Simulation summary

Crystal	Symmetry	Functional	Remark	E_f [eV atom⁻¹]
FeMnPt3Ni4	Imm2	hybrid DFT (HSE06)	doubtful	-0.41
CuNi5	P4/mmm	MACE-MPA-0 (machine-learned potential)	-	0.01
LaScZn4	P6/mmm	r2SCAN+SOC	-	-0.42
InRh2Fe	P4/mmm	N12	-	-0.21